Calculated properties

Fe$_5$LiO$_8$ (P4$_3$32, No. 212) | r2SCAN with spin-orbit coupling | magnetostriction λ100 in r2SCAN: -7 ppm | magnetostriction λ111 in r2SCAN: -2 ppm | polycrystalline magnetostriction in r2SCAN: -4 ppm